Ca₅CoO₆ [C2/m, No. 12], neutral vacancy on the Ca sublattice (site 1 of 3), 36-atom cell, chemical potentials of the pure elements; SOGGA11 (remark: doubtful: it includes the strain energy of another functional's geometry); formation enthalpy: 3.13 eV